Relaxed structures from a DFT study of interstitial H in amorphous In-Ge oxide (In:Ge = 5:1)

They can include metastable forms and reference structures, such as a clean host or a free molecule. Learned potentials proposed many of the starting structures, and made any amorphous part.

A periodic cell (Ge10HIn50O95, charge +1), relaxed in HSE06:
156
Lattice="12.6994 0 0 0 12.6994 0 0 0 12.6994" pbc="T T T"
In 6.193 3.359 0.113
O 5.168 10.911 0.156
In 9.369 3.011 0.297
O 0.381 8.405 0.427
In 8.933 9.354 0.362
O 4.207 4.049 0.49
In 0.023 10.474 0.472
O 9.546 7.17 0.739
O 12.441 12.621 0.684
O 7.219 0.033 0.92
O 6.865 5.564 0.933
O 12.436 5.849 0.864
In 3.435 1.819 1.03
In 3.261 11.105 1.138
O 3.322 9.077 1.195
O 1.721 3.219 1.313
In 12.378 3.878 1.424
Ge 6.367 11.294 1.354
O 7.677 2.736 1.594
In 11.467 7.572 1.558
O 10.7 9.628 1.667
O 10.135 4.343 1.804
O 7.439 9.952 1.764
Ge 11.439 0.443 2.002
O 11.24 2.146 2.029
O 9.941 12.255 2.022
In 8.599 5.662 2.099
In 5.274 6.686 2.072
O 2.887 0.11 2.209
In 3.03 4.616 2.17
O 1.281 10.404 2.254
O 3.07 6.649 2.408
In 8.289 0.703 2.561
In 1.885 8.36 2.574
O 4.711 2.228 2.669
O 5.462 11.465 2.852
O 4.98 4.896 3.257
O 7.532 6.895 3.319
O 12.693 7.626 3.252
O 5.287 8.347 3.298
In 6.461 3.295 3.389
O 12.168 12.382 3.41
In 10.185 10.781 3.565
In 1.545 11.913 3.62
O 12.268 4.051 3.726
In 10.209 3.306 3.761
In 6.712 9.841 3.809
In 4.827 0.6 3.919
O 8.289 4.217 3.929
O 10.116 7.049 3.917
O 8.186 11.438 3.901
O 6.954 1.27 4.023
O 2.327 4.213 4.181
O 9.838 1.3 4.269
Ge 11.619 7.721 4.617
Ge 8.481 7.218 4.726
O 2.322 8.941 4.72
Ge 0.847 3.518 4.804
O 3.428 11.988 4.796
O 0.782 1.751 4.895
O 11.164 9.387 4.868
In 4.197 8.147 5.014
In 4.113 4.469 5.227
O 8.007 8.836 5.2
In 11.702 0.578 5.365
In 8.249 0.181 5.514
O 3.705 2.008 5.558
O 6.085 3.591 5.553
O 5.328 9.889 5.569
O 0.792 11.839 5.63
O 10.333 11.751 5.629
O 10.201 3.678 5.86
O 5.591 0.1 5.997
O 4.448 6.412 5.987
O 12.163 6.871 6.003
O 8.616 6.155 6.093
In 2.231 0.668 6.212
In 8.124 3.965 6.209
Ge 4.603 11.366 6.288
In 1.546 9.923 6.393
O 0.648 4.122 6.46
In 11.428 5.018 6.643
O 8.165 1.822 6.877
In 5.307 2.184 6.879
In 10.681 10.148 6.871
O 7.914 11.481 7
O 2.973 11.342 7.135
In 7.189 9.534 7.296
O 11.638 1.253 7.397
O 4.029 4.114 7.363
O 12.592 9.318 7.39
In 5.431 5.907 7.778
O 6.684 7.593 7.792
O 1.657 1.676 7.922
O 9.348 8.912 7.861
O 5.316 10.932 7.921
O 7.168 4.74 8.024
O 2.828 8.7 8.035
In 8.647 6.884 8.129
O 10.694 6.168 8.19
In 9.665 1.605 8.335
In 2.186 3.844 8.26
In 12.298 7.449 8.355
O 1.375 6.262 8.482
In 6.863 12.347 8.605
O 5.744 1.49 8.694
Ge 0.055 1.652 8.764
O 11.088 11.019 8.826
O 9.618 3.629 8.904
In 3.534 10.497 9.041
Ge 2.651 7.301 9.087
O 0.397 3.384 9.326
O 7.408 10.187 9.316
O 4.081 6.306 9.373
O 8.787 0.111 9.524
O 1.393 10.966 9.601
O 11.201 1.743 9.814
Ge 12.455 10.4 9.792
In 9.333 10.535 9.873
In 7.888 4.139 9.976
O 12.31 8.679 10.049
O 3.441 12.414 9.986
O 3.262 3.212 10.143
O 0.596 0.637 10.224
O 8.239 6.359 10.188
In 11.228 3.955 10.312
In 4.655 1.341 10.453
O 4.542 9.45 10.488
O 6.224 12.402 10.641
O 11.76 6.021 10.658
O 2.18 7.765 10.74
H 10.978 8.747 10.859
Ge 1.963 12.392 10.912
O 6.061 4.742 11.012
O 10.014 8.726 11.124
In 6.361 10.277 11.099
In 3.957 5.024 11.255
O 11.826 11.111 11.32
O 7.67 2.572 11.445
In 9.919 6.579 11.419
In 1.526 3.06 11.505
In 7.981 0.418 11.578
In 11.602 0.677 11.58
O 9.575 4.493 11.584
O 1.929 5.096 11.636
In 6.688 6.643 11.743
In 0.646 6.691 11.826
O 8.493 10.987 11.772
O 2.327 1.161 11.989
In 3.651 8.493 12.018
O 12.192 2.976 12.077
O 7.192 8.564 12.055
O 1.935 11.157 12.189
O 9.796 1.093 12.448
O 5.056 1.651 12.409
O 4.704 6.794 12.495

A periodic cell (Ge10HIn50O95, charge +1), relaxed in r2SCAN:
156
Lattice="12.6994 0 0 0 12.6994 0 0 0 12.6994" pbc="T T T"
In 6.161 3.2 0.062
O 5.174 10.891 0.136
In 9.375 3.035 0.254
O 4.161 3.917 0.39
In 8.956 9.307 0.39
O 0.483 8.418 0.54
In 0.029 10.485 0.535
O 12.489 12.655 0.718
O 12.342 5.886 0.763
O 9.516 7.132 0.816
O 7.195 0.042 0.89
In 3.4 1.788 0.922
O 6.834 5.51 0.978
O 3.394 9.065 1.247
In 3.308 11.101 1.234
O 1.659 3.234 1.26
Ge 6.383 11.274 1.338
In 12.323 3.934 1.431
O 7.678 2.707 1.569
In 11.449 7.576 1.589
O 10.746 9.637 1.728
O 10.131 4.314 1.796
O 7.461 9.95 1.789
Ge 11.421 0.434 2.003
O 9.919 12.238 2.01
O 11.298 2.141 2.133
In 3.022 4.606 2.096
In 8.594 5.661 2.114
In 5.286 6.701 2.102
O 2.878 0.163 2.236
O 1.33 10.427 2.278
O 3.073 6.633 2.408
O 4.763 2.201 2.494
In 1.864 8.342 2.533
In 8.271 0.707 2.552
O 5.403 11.448 2.805
O 4.946 4.863 3.221
In 6.455 3.314 3.332
O 7.505 6.908 3.345
O 0.005 7.581 3.28
O 5.267 8.362 3.333
O 12.114 12.325 3.428
In 10.186 10.784 3.596
O 12.216 4.133 3.748
In 1.516 11.936 3.65
In 10.193 3.267 3.751
In 6.701 9.837 3.828
In 4.782 0.624 3.85
O 8.292 4.228 3.908
O 10.124 7.067 3.913
O 8.15 11.446 3.902
O 6.902 1.288 4.003
O 2.298 4.194 4.12
O 9.769 1.268 4.284
Ge 11.633 7.729 4.645
Ge 8.491 7.237 4.73
O 2.277 8.977 4.72
Ge 0.815 3.536 4.771
O 3.423 11.999 4.801
O 0.759 1.761 4.867
O 11.185 9.398 4.918
In 4.14 8.161 5.038
In 4.076 4.429 5.199
O 8.042 8.859 5.231
In 11.675 0.572 5.373
In 8.179 0.171 5.517
O 3.753 2.017 5.476
O 6.083 3.636 5.515
O 5.32 9.891 5.598
O 10.301 11.747 5.673
O 0.77 11.876 5.671
O 10.178 3.579 5.874
O 5.623 0.087 5.975
O 4.382 6.391 5.96
O 12.155 6.863 6.037
O 8.673 6.14 6.076
In 2.237 0.717 6.215
In 8.106 3.976 6.184
Ge 4.586 11.384 6.291
O 0.62 4.145 6.435
In 1.508 9.932 6.421
In 11.351 5.017 6.589
In 5.41 2.15 6.814
O 8.013 1.835 6.883
In 10.662 10.154 6.936
O 7.919 11.464 7.018
O 2.957 11.372 7.154
O 4.008 4.091 7.347
In 7.142 9.539 7.305
O 11.619 1.275 7.39
O 12.568 9.288 7.433
In 5.393 5.878 7.734
O 6.649 7.583 7.738
O 1.668 1.731 7.928
O 5.311 10.964 7.941
O 7.166 4.763 8.01
O 2.85 8.706 7.989
O 9.351 8.866 7.968
In 8.592 6.821 8.13
In 2.079 4.017 8.176
O 10.647 6.115 8.191
In 9.63 1.63 8.297
In 12.26 7.39 8.408
O 1.424 6.233 8.475
In 6.846 12.356 8.628
O 5.611 1.447 8.702
Ge 0.043 1.674 8.761
O 9.573 3.65 8.848
O 11.067 10.93 8.938
Ge 2.684 7.326 9.073
In 3.528 10.503 9.052
O 0.353 3.417 9.319
O 7.396 10.225 9.329
O 4.114 6.327 9.366
O 8.671 0.247 9.504
O 1.409 10.916 9.662
O 11.166 1.753 9.814
In 9.37 10.122 9.94
Ge 12.458 10.3 9.885
In 7.874 4.135 9.984
O 3.457 12.433 10.007
O 3.112 3.423 10.085
O 12.479 8.573 10.099
O 0.568 0.587 10.162
In 4.236 1.668 10.233
O 8.208 6.371 10.198
In 11.178 3.983 10.262
O 4.565 9.425 10.461
O 11.788 6.02 10.563
O 2.256 7.787 10.733
O 6.257 12.327 10.791
Ge 1.944 12.363 10.899
O 6.036 4.662 11.016
In 6.401 10.16 11.135
In 3.932 5.124 11.267
O 10.013 8.707 11.332
H 5.644 0.091 11.416
In 9.966 6.656 11.406
O 11.893 11.101 11.39
O 7.734 2.525 11.456
In 8.15 0.359 11.578
In 11.651 0.679 11.578
In 1.427 3.218 11.554
O 9.55 4.552 11.558
O 1.914 5.223 11.75
In 6.714 6.563 11.788
In 0.599 6.842 11.759
O 8.487 10.944 11.765
O 2.282 1.274 11.857
In 3.696 8.522 12.048
O 12.102 3.002 12.087
O 5.003 1.51 12.159
O 7.117 8.5 12.175
O 1.985 11.217 12.255
O 9.877 1.085 12.531
O 4.701 6.769 12.515

A periodic cell (Ge10HIn50O95, charge +1), relaxed in HSE06:
156
Lattice="12.6994 0 0 0 12.6994 0 0 0 12.6994" pbc="T T T"
In 6.149 3.159 0.039
O 5.182 10.9 0.161
In 9.334 3.036 0.266
O 4.178 3.9 0.403
In 8.951 9.305 0.373
O 0.459 8.413 0.507
In 0.01 10.479 0.535
O 12.465 12.648 0.716
O 12.387 5.875 0.813
O 9.54 7.131 0.817
O 7.223 0.024 0.892
In 3.402 1.779 0.931
O 6.845 5.581 1.002
O 3.356 9.064 1.204
In 3.281 11.088 1.167
O 1.679 3.238 1.275
In 12.329 3.923 1.439
Ge 6.393 11.273 1.351
O 7.636 2.712 1.557
In 11.464 7.584 1.564
O 10.742 9.646 1.708
O 10.109 4.298 1.803
O 7.471 9.948 1.785
Ge 11.436 0.45 2.017
O 9.934 12.268 2.032
O 11.313 2.15 2.135
In 3.031 4.604 2.106
In 8.605 5.669 2.123
In 5.314 6.682 2.139
O 2.881 0.124 2.192
O 1.317 10.409 2.269
O 3.091 6.631 2.392
O 4.757 2.164 2.517
In 1.872 8.334 2.528
In 8.267 0.69 2.559
O 5.466 11.457 2.839
O 4.944 4.842 3.227
In 6.448 3.29 3.339
O 12.683 7.628 3.267
O 5.284 8.361 3.331
O 7.502 6.867 3.371
O 12.141 12.342 3.426
In 10.196 10.792 3.584
In 1.536 11.923 3.624
O 12.22 4.124 3.746
In 10.195 3.276 3.765
In 6.71 9.85 3.831
In 4.801 0.605 3.87
O 8.279 4.195 3.913
O 10.101 7.051 3.943
O 8.184 11.441 3.911
O 6.928 1.276 4.009
O 2.299 4.21 4.139
O 9.807 1.278 4.295
Ge 11.609 7.734 4.63
O 2.299 8.958 4.716
Ge 0.813 3.552 4.781
Ge 8.472 7.227 4.751
O 3.413 12.008 4.791
O 0.747 1.785 4.889
O 11.126 9.388 4.904
In 4.164 8.17 5.033
In 4.079 4.448 5.207
O 8.001 8.842 5.234
In 11.689 0.575 5.378
In 8.225 0.181 5.52
O 3.725 2.019 5.491
O 6.067 3.609 5.524
O 5.311 9.904 5.595
O 0.789 11.88 5.641
O 10.322 11.752 5.68
O 10.169 3.637 5.87
O 4.434 6.404 5.949
O 5.587 0.104 5.976
O 12.156 6.862 6.003
O 8.626 6.141 6.1
In 2.222 0.723 6.2
In 8.091 3.969 6.183
Ge 4.586 11.387 6.297
O 0.609 4.162 6.439
In 1.524 9.946 6.387
In 11.353 5.036 6.606
In 5.351 2.157 6.824
O 8.069 1.841 6.873
In 10.667 10.158 6.929
O 7.877 11.48 6.998
O 2.958 11.357 7.138
O 3.98 4.114 7.338
In 7.15 9.547 7.313
O 11.615 1.276 7.4
O 12.574 9.297 7.352
In 5.405 5.896 7.742
O 6.661 7.597 7.773
O 1.652 1.723 7.92
O 9.328 8.89 7.943
O 5.299 10.975 7.945
O 7.15 4.749 8.02
O 2.839 8.703 8.019
In 8.602 6.837 8.139
In 2.07 4.003 8.176
O 10.671 6.177 8.177
In 9.636 1.656 8.311
In 12.299 7.428 8.341
O 1.423 6.24 8.467
In 6.843 12.365 8.624
O 5.589 1.438 8.69
Ge 0.037 1.675 8.763
O 9.592 3.665 8.885
O 11.059 10.891 8.939
In 3.516 10.503 9.047
Ge 2.679 7.316 9.083
O 0.355 3.408 9.321
O 7.394 10.245 9.329
O 4.111 6.322 9.362
O 8.65 0.283 9.492
O 1.391 10.923 9.656
O 11.172 1.755 9.823
In 9.361 10.097 9.934
Ge 12.451 10.299 9.898
In 7.882 4.145 9.992
O 12.477 8.571 10.047
O 3.433 12.433 9.997
O 3.126 3.407 10.083
O 0.557 0.59 10.166
In 4.228 1.648 10.231
O 8.213 6.365 10.201
In 11.187 3.966 10.302
O 4.542 9.467 10.49
O 11.777 5.988 10.62
O 2.246 7.76 10.741
O 6.266 12.331 10.8
Ge 1.925 12.365 10.886
O 6.054 4.662 11.043
In 6.394 10.173 11.132
In 3.95 5.102 11.27
O 9.993 8.69 11.32
H 5.659 0.098 11.422
O 7.726 2.52 11.449
In 9.963 6.645 11.404
O 11.89 11.096 11.392
In 8.167 0.352 11.565
In 11.656 0.697 11.592
In 1.449 3.207 11.56
O 9.545 4.542 11.577
O 1.935 5.2 11.738
O 8.496 10.941 11.749
In 6.718 6.567 11.803
In 0.606 6.797 11.773
O 2.282 1.271 11.858
In 3.7 8.48 12.032
O 12.136 2.996 12.092
O 7.12 8.509 12.143
O 4.986 1.494 12.151
O 1.948 11.23 12.238
O 9.874 1.109 12.517
O 4.707 6.751 12.49

A periodic cell (Ge10HIn50O95, charge +1), relaxed in r2SCAN:
156
Lattice="12.6994 0 0 0 12.6994 0 0 0 12.6994" pbc="T T T"
O 5.177 10.913 0.149
In 9.425 3.083 0.19
In 6.179 3.384 0.155
In 12.693 10.49 0.3
In 8.925 9.314 0.441
O 4.181 4.06 0.458
O 0.396 8.433 0.473
O 12.442 12.611 0.613
O 9.528 7.13 0.826
O 6.851 5.561 0.935
O 12.53 5.891 0.929
O 7.151 0.068 0.991
In 3.431 1.832 1.011
In 3.247 11.119 1.104
O 3.363 9.07 1.178
O 1.728 3.227 1.298
In 12.392 3.884 1.378
Ge 6.363 11.269 1.385
O 7.741 2.779 1.58
In 11.458 7.561 1.622
O 10.188 4.348 1.748
O 10.7 9.608 1.741
O 7.418 9.911 1.801
Ge 11.478 0.417 1.973
O 9.959 12.247 1.989
O 11.352 2.127 2.083
In 3.038 4.651 2.143
In 8.588 5.637 2.136
In 5.274 6.726 2.068
O 2.937 0.117 2.247
O 1.293 10.443 2.163
In 8.353 0.772 2.528
O 3.07 6.687 2.498
In 1.831 8.387 2.478
O 4.76 2.264 2.613
O 5.456 11.411 2.889
O 5.028 4.916 3.242
O -0.001 7.669 3.326
O 5.274 8.364 3.324
In 6.52 3.31 3.385
O 7.562 6.968 3.351
O 12.18 12.321 3.395
In 10.244 10.792 3.56
In 1.582 11.837 3.639
In 10.258 3.306 3.723
O 12.306 4.115 3.743
In 4.858 0.594 3.838
O 8.357 4.27 3.902
In 6.746 9.785 3.855
O 8.2 11.374 3.904
O 6.961 1.264 3.995
O 10.153 7.099 3.962
O 2.411 4.157 4.13
O 9.812 1.311 4.218
Ge 0.915 3.503 4.743
Ge 11.627 7.804 4.696
O 2.25 9.068 4.73
O 0.836 1.736 4.842
Ge 8.517 7.215 4.777
O 3.508 11.982 4.816
In 4.079 8.139 4.975
O 11.194 9.465 5.008
In 4.183 4.436 5.207
In 11.736 0.587 5.329
O 8.055 8.818 5.352
In 8.229 0.1 5.482
O 3.839 1.971 5.524
O 6.195 3.608 5.547
O 5.33 9.828 5.635
O 10.311 11.823 5.596
O 0.832 11.866 5.643
O 10.279 3.623 5.842
O 5.762 0.013 5.999
O 4.391 6.411 5.969
O 8.689 6.103 6.108
O 12.122 6.97 6.125
In 2.295 0.691 6.194
In 8.224 3.932 6.295
Ge 4.633 11.368 6.269
O 0.788 4.127 6.406
In 1.519 9.962 6.489
In 11.57 4.987 6.557
In 5.491 2.113 6.826
O 8.115 1.704 6.868
In 10.266 10.217 6.905
O 8.122 11.262 7.026
O 3.035 11.402 7.164
O 4.102 4.074 7.342
O 11.656 1.259 7.361
In 6.952 9.502 7.358
O 12.634 9.55 7.72
In 5.35 5.901 7.782
O 6.665 7.555 7.836
O 1.68 1.702 7.892
O 7.141 4.798 8.018
O 9.936 8.432 7.95
O 2.843 8.754 8.005
O 5.388 10.938 7.952
In 8.621 6.759 8.139
In 2.253 3.819 8.231
In 9.672 1.519 8.317
O 10.754 5.751 8.296
In 11.944 7.517 8.386
O 1.143 6.435 8.463
In 6.982 12.302 8.627
O 5.835 1.469 8.693
Ge 0.057 1.725 8.718
O 9.405 3.535 8.75
O 10.913 11.131 8.733
Ge 2.495 7.353 9.041
In 3.546 10.53 9.061
O 0.396 3.476 9.241
O 3.894 6.271 9.303
O 7.612 10.101 9.345
Ge 12.423 10.458 9.461
O 1.372 11.072 9.537
O 8.808 0.125 9.627
O 11.194 1.881 9.757
In 7.818 4.117 9.963
In 11.145 4.183 9.985
O 3.445 12.442 9.98
O 3.252 3.183 10.127
O 12.208 8.795 10.135
O 0.616 0.777 10.212
O 8.203 6.383 10.194
In 9.476 10.61 10.182
In 4.681 1.354 10.424
O 4.607 9.422 10.429
O 6.225 12.363 10.623
O 11.72 6.186 10.669
O 2.122 7.858 10.721
H 11.325 8.8 10.748
Ge 1.937 12.423 10.873
O 6.008 4.745 10.975
In 6.418 10.25 11.096
O 11.763 11.213 11.126
In 3.906 5.028 11.22
O 10.081 8.815 11.339
O 9.591 4.54 11.437
In 11.573 0.776 11.533
O 7.652 2.603 11.475
In 1.462 3.042 11.461
In 9.866 6.692 11.455
O 1.874 5.093 11.575
In 7.902 0.458 11.664
In 6.647 6.635 11.728
In 0.642 6.723 11.834
O 8.401 11.031 11.932
O 2.309 1.15 12.005
In 3.659 8.523 11.974
O 12.14 2.993 12.064
O 7.156 8.539 12.119
O 1.938 11.133 12.117
O 5.079 1.65 12.392
O 9.773 1.109 12.478
O 4.651 6.781 12.478

A periodic cell (Ge10HIn50O95, charge +1), relaxed in HSE06:
156
Lattice="12.6994 0 0 0 12.6994 0 0 0 12.6994" pbc="T T T"
In 6.176 3.365 0.127
In 9.406 3.054 0.243
O 5.198 10.922 0.166
In 0.065 10.492 0.29
O 0.36 8.436 0.445
In 8.922 9.306 0.427
O 4.195 4.055 0.466
O 12.419 12.592 0.608
O 9.541 7.126 0.815
O 6.841 5.582 0.948
O 7.205 0.064 0.974
In 3.434 1.819 1.018
O 12.55 5.899 0.963
O 3.325 9.06 1.149
In 3.277 11.097 1.104
O 1.733 3.228 1.293
In 12.393 3.895 1.379
Ge 6.391 11.291 1.379
O 7.711 2.777 1.575
In 11.458 7.582 1.605
O 10.169 4.354 1.78
O 10.634 9.588 1.773
O 7.431 9.93 1.799
Ge 11.477 0.437 1.965
O 11.311 2.143 1.998
O 9.966 12.269 2.018
In 3.041 4.638 2.146
In 8.586 5.648 2.122
In 5.283 6.707 2.092
O 2.935 0.092 2.22
O 1.303 10.421 2.182
In 8.352 0.77 2.548
O 3.07 6.672 2.464
In 1.844 8.375 2.512
O 4.751 2.234 2.627
O 5.482 11.436 2.878
O 5.011 4.901 3.247
O 7.541 6.941 3.334
O 12.665 7.71 3.322
O 5.265 8.358 3.326
In 6.5 3.302 3.374
O 12.216 12.393 3.381
In 10.202 10.782 3.549
In 1.583 11.861 3.608
In 10.26 3.342 3.741
O 12.322 4.068 3.709
In 6.725 9.809 3.837
In 4.873 0.59 3.864
O 8.327 4.252 3.901
O 8.192 11.4 3.916
O 6.973 1.273 4.001
O 10.111 7.101 3.977
O 2.412 4.159 4.146
O 9.844 1.352 4.213
Ge 11.582 7.814 4.684
Ge 0.91 3.514 4.756
Ge 8.473 7.225 4.762
O 2.272 9.012 4.756
O 3.519 11.971 4.804
O 0.839 1.753 4.875
In 4.113 8.136 5
O 11.13 9.467 5.002
In 4.178 4.454 5.217
In 11.743 0.605 5.32
O 7.992 8.822 5.312
In 8.245 0.126 5.494
O 3.83 1.944 5.548
O 6.163 3.593 5.538
O 5.328 9.836 5.628
O 0.855 11.857 5.608
O 10.318 11.851 5.575
O 10.26 3.727 5.841
O 5.761 0.015 5.989
O 4.444 6.41 5.978
O 8.579 6.135 6.103
O 12.09 6.976 6.099
In 2.292 0.674 6.183
In 8.189 3.974 6.223
Ge 4.638 11.372 6.262
O 0.77 4.137 6.409
In 1.543 9.966 6.475
In 11.579 4.992 6.664
In 5.476 2.116 6.828
O 8.158 1.752 6.852
In 10.264 10.279 6.902
O 8.121 11.266 7.015
O 3.044 11.399 7.153
O 4.094 4.071 7.338
In 6.958 9.496 7.343
O 11.649 1.273 7.357
O 12.642 9.608 7.696
In 5.374 5.897 7.802
O 1.671 1.661 7.887
O 6.679 7.558 7.864
O 9.886 8.514 7.929
O 5.39 10.933 7.934
O 7.156 4.762 8.026
O 2.841 8.765 8.024
In 8.642 6.773 8.142
In 2.284 3.723 8.246
In 9.668 1.572 8.332
O 10.706 5.876 8.294
In 11.925 7.594 8.293
O 1.09 6.517 8.443
In 6.982 12.284 8.627
O 5.811 1.425 8.669
Ge 0.053 1.703 8.72
O 10.908 11.115 8.771
O 9.514 3.562 8.883
Ge 2.472 7.356 9.038
In 3.552 10.535 9.054
O 0.395 3.446 9.22
O 3.869 6.265 9.278
O 7.574 10.105 9.333
Ge 12.435 10.46 9.471
O 8.791 0.144 9.584
O 1.389 11.053 9.559
O 11.215 1.805 9.769
In 7.858 4.138 9.989
O 3.453 12.441 9.984
O 3.267 3.171 10.134
O 12.193 8.78 10.087
In 9.446 10.512 10.142
O 0.631 0.752 10.209
In 11.195 4.089 10.18
O 8.211 6.379 10.205
In 4.713 1.324 10.426
O 4.586 9.458 10.458
O 6.243 12.357 10.627
O 11.718 6.101 10.742
O 2.118 7.828 10.73
H 11.346 8.78 10.706
Ge 1.951 12.426 10.877
O 6.022 4.75 10.982
In 6.41 10.251 11.102
O 11.825 11.182 11.135
In 3.923 5.028 11.221
O 10.072 8.791 11.322
In 11.572 0.69 11.509
O 7.639 2.586 11.463
In 1.497 3.04 11.485
O 9.555 4.535 11.531
In 9.875 6.674 11.451
In 7.942 0.444 11.628
O 1.899 5.084 11.579
In 6.66 6.633 11.745
In 0.645 6.691 11.848
O 8.424 11.015 11.892
O 2.302 1.154 12.013
O 12.162 3.05 12.022
In 3.653 8.493 11.963
O 7.157 8.543 12.107
O 1.968 11.155 12.131
O 9.792 1.114 12.437
O 5.059 1.649 12.387
O 4.662 6.776 12.453

A periodic cell (Ge10HIn50O95, charge +1), relaxed in r2SCAN:
156
Lattice="12.6994 0 0 0 12.6994 0 0 0 12.6994" pbc="T T T"
O 5.189 10.888 0.083
In 9.347 2.973 0.221
In 6.16 3.478 0.194
In 0.195 10.531 0.323
In 8.958 9.291 0.455
O 4.1 4.229 0.623
O 0.416 8.461 0.581
O 12.449 12.642 0.558
O 7.219 0.009 0.898
O 6.816 5.558 0.912
O 9.577 7.066 0.907
In 3.431 2.087 1.154
O 1.523 3.152 1.153
O 0.05 5.881 1.154
O 3.35 9.148 1.216
In 3.358 11.226 1.206
In 12.164 3.875 1.286
Ge 6.374 11.254 1.32
In 2.245 5.095 1.544
O 7.719 2.733 1.615
O 10.101 4.357 1.749
In 11.481 7.533 1.727
O 7.404 9.894 1.771
Ge 11.398 0.401 1.867
O 11.096 2.102 1.909
In 5.058 6.698 1.881
O 10.614 9.507 1.889
O 9.932 12.153 1.966
In 8.534 5.656 2.147
O 1.357 10.584 2.207
O 2.967 0.292 2.26
In 8.347 0.692 2.513
O 2.991 6.736 2.491
In 1.834 8.523 2.583
O 4.809 2.386 2.753
O 5.362 11.43 2.76
O 5.268 8.266 3.275
O 12.159 12.439 3.323
O 5.4 5.149 3.438
O 0.034 7.691 3.428
In 6.614 3.222 3.463
O 7.565 6.922 3.455
O 12.285 4.005 3.578
In 10.183 10.715 3.601
In 1.544 12.114 3.592
In 10.249 3.323 3.765
O 2.407 4.158 3.793
In 6.727 9.71 3.799
In 4.847 0.621 3.855
H 6.021 5.716 3.937
O 8.142 11.344 3.891
O 6.97 1.171 3.984
O 8.366 4.264 3.975
O 10.194 7.034 4.031
O 9.796 1.317 4.209
Ge 0.96 3.523 4.555
O 2.288 9.038 4.732
O 0.864 1.748 4.763
Ge 8.569 7.198 4.836
Ge 11.651 7.74 4.801
O 3.494 12.011 4.791
In 4.104 8.097 4.965
In 4.048 4.316 5.1
O 11.169 9.399 5.081
In 11.69 0.625 5.26
O 8.064 8.816 5.336
In 8.201 0.082 5.485
O 3.779 2.016 5.514
O 6.139 3.586 5.567
O 5.32 9.845 5.561
O 10.312 11.797 5.554
O 0.809 11.924 5.594
O 10.323 3.643 5.893
O 4.372 6.321 5.881
O 5.701 0.075 6.036
In 2.253 0.734 6.229
O 0.896 4.225 6.185
O 8.673 6.096 6.177
O 12.106 6.887 6.236
Ge 4.612 11.385 6.239
In 8.225 3.923 6.317
In 1.492 10.015 6.409
O 8.12 1.74 6.819
In 5.364 2.201 6.932
In 11.671 4.808 6.858
In 10.438 10.284 6.968
O 8.102 11.274 7.004
O 3.005 11.414 7.13
O 11.623 1.182 7.303
O 4.016 4.075 7.31
In 6.956 9.477 7.276
O 12.583 9.603 7.608
In 5.351 5.838 7.697
O 6.666 7.51 7.757
O 1.642 1.804 7.883
O 5.367 10.913 7.899
O 7.093 4.696 8.04
O 2.794 8.748 7.976
O 9.861 8.575 8.142
In 2.086 4.072 8.166
In 8.631 6.766 8.186
In 9.655 1.553 8.262
O 10.705 5.858 8.39
In 11.954 7.549 8.364
O 1.298 6.262 8.497
Ge 0.006 1.753 8.634
In 6.97 12.287 8.572
O 12.688 3.61 8.718
O 5.795 1.472 8.76
O 9.431 3.551 8.811
O 10.951 11.055 8.916
Ge 2.576 7.346 9.03
In 3.518 10.541 9.025
O 4.019 6.333 9.299
O 7.543 10.015 9.271
O 8.742 0.203 9.51
O 1.404 11.109 9.542
Ge 12.503 10.329 9.566
O 11.196 1.772 9.725
O 3.481 12.483 9.921
In 7.773 4.051 9.989
O 12.493 8.631 10.044
In 9.471 10.035 10.041
O 2.849 3.565 10.111
In 11.104 4.092 10.132
O 0.677 0.886 10.224
O 8.181 6.341 10.208
O 4.608 9.444 10.379
In 4.853 1.165 10.602
O 6.278 12.29 10.622
O 2.248 7.815 10.726
O 11.729 6.026 10.85
Ge 2.003 12.504 10.873
O 5.938 4.717 11.016
In 6.453 10.189 11.058
In 3.837 5.135 11.223
O 11.957 11.08 11.204
In 11.537 0.502 11.358
O 7.59 2.524 11.496
O 9.476 4.488 11.517
In 9.861 6.616 11.51
O 10.077 8.664 11.467
In 8.046 0.338 11.553
In 1.447 3.058 11.593
In 6.632 6.628 11.684
In 0.592 6.94 11.764
O 8.496 10.918 11.772
O 12.096 3.155 11.916
O 2.468 1.209 11.981
In 3.67 8.688 11.993
O 1.916 5.308 12.053
O 7.146 8.511 12.132
O 2.093 11.199 12.135
O 9.841 1.042 12.385
O 4.633 6.881 12.441
O 5.039 1.776 12.509
